DFT results

1. MgZnO<sub>2</sub>:Mo (space group Pmc2₁) with Mo substituting 12.5% of Zn, [Mo_Zn] = 2.6×10²¹ cm⁻³, ordered (non-random) alloy, ordered array of neutral dopants, undoped-host r2SCAN cell, site point group Cs, SOC off: HSE06 on r2SCAN geometries (remark: not checked against measurements; the host is distorted throughout the cell; another form is close in energy, and other methods may prefer it; the valence band edge is ill-defined) mean energy of the second-lowest majority-spin Mo d level in the conduction band above the valence band edge 6.41 eV, E − E<sub>V</sub> at the bottom of the second-lowest majority-spin Mo d conduction-band level 5.42 eV, top of the second-lowest majority-spin Mo d level in the conduction band above the valence band edge 7.25 eV, occupation of the second-lowest majority-spin Mo d level in the CB 0.0 %, Mo weight of the second-lowest majority-spin Mo d level in the CB 38 %